Computed values

α-cristobalite SiO2(101) with 4.9 single silanols per nm², C atom (in C13H17Hf; bonded to 3 C and Hf; one of 2 alike) of the adsorbed product of the step O-H* + Hf(MeCp)2Me(OMe) → O-Hf(MeCp)2Me* + MeOH, coverage 0.61 per nm² by r2SCAN ΔSCF on r2SCAN+rVV10 geometries (remark: not checked against measurements; the product may have lower forms) -> core-level C 1s binding-energy shift (relative to C bonded to 3 C and Hf in gaseous Hf(MeCp)2Me(OMe)) 0.26 eV, initial-state part of the C 1s shift (relative to C bonded to 3 C and Hf in gaseous Hf(MeCp)2Me(OMe)) 0.79 eV, final-state (screening) part of the C 1s shift (relative to C bonded to 3 C and Hf in gaseous Hf(MeCp)2Me(OMe)) -0.53 eV
bare AlN(10-10), C atom (in CH3; bonded to 3 H, and to Al of the surface) of reacted SiHMe3 (split into C2H7Si (on Al and N) and CH3 (on Al)), coverage 1.08 per nm² by HSE06 ΔSCF on r2SCAN+rVV10 geometries (remark: not checked against measurements; other products may be lower) -> core-level C 1s binding-energy shift (relative to C bonded to 3 H and Si in gaseous SiHMe3) -1.96 eV
c-boron nitride, V_N–C_N pair, charge 0, atom: C with 4 B at 1.51 to 1.58 Å, part of the defect by r2SCAN ΔSCF (remark: such values missed their lab check) -> C 1s binding energy minus that of carbon substituting for nitrogen in charge state -1 0.96 eV, initial-state C 1s binding-energy shift with respect to the C_N defect with charge -1 1.07 eV, final-state relaxation contribution to the C 1s BE shift (reference: C on the N sublattice at charge -1) -0.11 eV
bare Ru(0001), C atom (bonded to H and 2 C, and to Ru of the surface; one of 3 alike) of intact adsorbed aniline, coverage 0.99 per nm² by PBEsol ΔSCF on r2SCAN+rVV10 geometries (remark: not checked against measurements) -> ΔE_B(C 1s) with Φ of the adsorbate-free surface added, referenced to the C site in gaseous PhNH2 bonded to H and 2 C at heavy-atom distances of 1.39 and 1.40 Å -0.15 eV
clean (110) surface of molybdenum, C atom (in C4H9S; bonded to 2 H and 2 C; the lower in binding energy of 2 such) of reacted BuSH (split into C4H9S (on Mo) and H (on Mo)), surface concentration Γ = 0.89 nm⁻² by r2SCAN ΔSCF on r2SCAN+rVV10 geometries (remark: not checked against measurements; other products may be lower) -> core-level C 1s binding-energy shift (relative to C bonded to 2 H and 2 C in gaseous BuSH, 1.52 and 1.53 Å from its heavy neighbours, after adding the adsorbate-free surface's work function) -1.21 eV, initial-state part of the C 1s shift (relative to C bonded to 2 H and 2 C in gaseous BuSH, 1.52 and 1.53 Å from its heavy neighbours, after adding the adsorbate-free surface's work function) 0.55 eV, final-state (screening) part of the C 1s shift (relative to C bonded to 2 H and 2 C in gaseous BuSH, 1.52 and 1.53 Å from its heavy neighbours, after adding the adsorbate-free surface's work function) -1.76 eV
hydroxylated monoclinic HfO2(-111), with 2.3 terminal OH and 2.3 bridging OH per nm², C atom (in C6H15HfN2; bonded to 3 H and N; one of 2 alike) of the adsorbed product of the step O-Hf(NEtMe)3* → O-Hf(NEtMe)(NMeCHMe)* + HNEtMe (earlier: Hf(NEtMe)4 binds at O-H and loses NEtMe as HNEtMe), coverage 0.76 per nm² by r2SCAN ΔSCF on r2SCAN+rVV10 geometries (remark: not checked against measurements; the product may have lower forms) -> carbon 1s core-level shift (CLS) from the C site with 3 H and one N as nearest neighbours in an isolated Hf(NEtMe)4 molecule -0.18 eV, initial-state contribution to the C 1s core-level shift relative to C bonded to 3 H and N in gas-phase Hf(NEtMe)4 0.70 eV, C 1s final-state shift vs. C bonded to 3 H and N in TEMAHf vapor -0.88 eV
amorphous Al2O3 with 7.2 OH per nm², C atom (in C2H6Al; bonded to 3 H and Al; one of 2 alike) of reacted AlMe3 (split into C2H6Al (on O) and CH3 (on Al)), coverage 0.90 per nm² by PBEsol ΔSCF on r2SCAN+rVV10 geometries (remark: not checked against measurements; one small patch, and a learned potential made the glass; the surface is metastable, as it has a lower form; other products may be lower) -> C 1s XPS chemical shift vs. gas-phase Al(CH3)3 (its C bonded to 3 H and Al) -1.45 eV
OH- and H-passivated Si(100)-2×1 (one of each per dimer, OH lining one side of the row and H the other), C atom (bonded to H, 2 C and Mg; one of 10 alike) of intact adsorbed MgCp2, surface concentration Γ = 0.85 nm⁻² by PBEsol ΔSCF on r2SCAN+rVV10 geometries (remark: not checked against measurements) -> C 1s BE shift from Cp2Mg vapor (reference atom: C bonded to H, 2 C and Mg) -1.76 eV
CoSi2(111) without adsorbates, its outer trilayer consisting of one Co plane between two Si planes, C atom (bonded to H, C and S, and to Si of the surface; one of 2 alike) of intact adsorbed thiophene, surface concentration Γ = 0.91 nm⁻² by r2SCAN ΔSCF on r2SCAN+rVV10 geometries (remark: not checked against measurements) -> core-level C 1s binding-energy shift (relative to C bonded to H, C and S in gaseous thiophene, after adding the adsorbate-free surface's work function) -0.92 eV, initial-state part of the C 1s shift (relative to C bonded to H, C and S in gaseous thiophene, after adding the adsorbate-free surface's work function) 1.74 eV, final-state (screening) part of the C 1s shift (relative to C bonded to H, C and S in gaseous thiophene, after adding the adsorbate-free surface's work function) -2.66 eV
bare Rh(111), C atom (bonded to 3 H and Si; one of 3 alike) of intact adsorbed SiMe3(NMe2), coverage 1.01 per nm² by PBEsol ΔSCF on r2SCAN+rVV10 geometries (remark: not checked against measurements) -> C 1s core-level shift vs. C bound to 3 H and Si in gas-phase DMATMS after adding the work function of the adsorbate-free surface -0.58 eV
clean (110) surface of tungsten, C atom (bonded to H and 2 C, and to 2 W of the surface; C-C 1.48 to 1.52 Å, C-surface W 2.29 to 2.49 Å) of intact adsorbed RuCp2, surface concentration Γ = 0.88 nm⁻² by PBEsol ΔSCF on r2SCAN+rVV10 geometries (remark: not checked against measurements; partly dissociated, with a bond stretched by over 18%) -> binding-energy shift ΔE_B of the C 1s level from that of C bound to H, 2 C and Ru in gaseous Cp2Ru after addition of the adsorbate-free surface's work function φ -0.28 eV
bare, unpassivated (-111) surface of the monoclinic polymorph of ZrO2, C atom (in C5H7O2; bonded to O and 2 C; one of 2 alike) of reacted acetylacetone (enol) (split into C5H7O2 (on Zr) and H (on O)), surface concentration Γ = 0.75 nm⁻² by r2SCAN ΔSCF on r2SCAN+rVV10 geometries (remark: not checked against measurements; other products may be lower) -> C 1s photoelectron peak shift on the binding-energy scale, measured from C bonded to O and 2 C in Hacac vapour with heavy neighbours 1.31, 1.38 and 1.49 Å away -0.72 eV, initial-state part of the C 1s shift (relative to C bonded to O and 2 C in gaseous Hacac, 1.31, 1.38 and 1.49 Å from its heavy neighbours) 0.63 eV, final-state (screening) part of the C 1s shift (relative to C bonded to O and 2 C in gaseous Hacac, 1.31, 1.38 and 1.49 Å from its heavy neighbours) -1.35 eV
bare C54-TiSi2(001), C atom (in C4F3; bonded to F and 2 C) of reacted hexafluorobutadiene (split into C4F3 (on Si and Ti) and 3 × F (on Ti)), coverage 0.64 per nm² by r2SCAN ΔSCF on r2SCAN+rVV10 geometries (remark: not checked against measurements; the thin slab distorts; the surface is metastable, as it has a lower form; other products may be lower) -> core-level C 1s binding-energy shift (relative to C bonded to 2 C and F in gaseous C4F6, after adding the adsorbate-free surface's work function) -4.28 eV, initial-state part of the C 1s shift (relative to C bonded to 2 C and F in gaseous C4F6, after adding the adsorbate-free surface's work function) -0.72 eV, final-state (screening) part of the C 1s shift (relative to C bonded to 2 C and F in gaseous C4F6, after adding the adsorbate-free surface's work function) -3.56 eV
clean (111) surface of aluminum, C atom (bonded to 3 H and C) of intact adsorbed EtOH, surface concentration Γ = 0.91 nm⁻² by RPBE ΔSCF on r2SCAN+rVV10 geometries (remark: not checked against measurements; the hole is probably overscreened in this small cell) -> core-level C 1s binding-energy shift (relative to C bonded to 3 H and C in gaseous EtOH, after adding the adsorbate-free surface's work function) -0.74 eV
clean (111) surface of iridium, C atom (in CH; bonded to H, and to 3 Ir of the surface) of reacted CH2 (split into CH (on Ir) and H (on Ir)), surface concentration Γ = 0.98 nm⁻² by r2SCAN ΔSCF on r2SCAN+rVV10 geometries (remark: not checked against measurements; other products may be lower) -> shift in C 1s core ionisation energy (binding energy plus adsorbate-free surface work function) relative to carbon attached to 4 H in CH4 gas -1.59 eV, initial-state C 1s CLS vs C bonded to 4 H in CH4(g), after adding Φ of the adsorbate-free surface 3.33 eV, screening contribution ΔE_scr to the C 1s XPS shift from C with 4 H nearest neighbours in CH4 vapour, after adding the surface's pre-adsorption work function -4.92 eV
clean (111) surface of copper, C atom (bonded to 3 H and Ga) of intact adsorbed GaMe, surface concentration Γ = 1.14 nm⁻² by r2SCAN ΔSCF on r2SCAN+rVV10 geometries (remark: not checked against measurements; the hole is probably overscreened in this small cell) -> core-level C 1s binding-energy shift (relative to C bonded to 3 H and Ga in gaseous GaMe, after adding the adsorbate-free surface's work function) -0.60 eV, final-state (screening) part of the C 1s shift (relative to C bonded to 3 H and Ga in gaseous GaMe, after adding the adsorbate-free surface's work function) -2.09 eV